Calculated properties

At the r²SCAN+rVV10 level, ReI2Cl2 (Fdd2) shows a net spin moment of 0.00 μB/atom.
According to HSE06 hybrid DFT, BaAlF5 (P212121) has a net spin moment of 0.00 μB/atom.